Computed values

| Formula | Symmetry | Method | Lowest ω_opt(Γ) (< 0 if imaginary) [cm^-1] |
|---|---|---|---|
| Br₃Sb | P1̄ | SevenNet-l3i5+D3(BJ) (machine-learned potential) | 11.31 |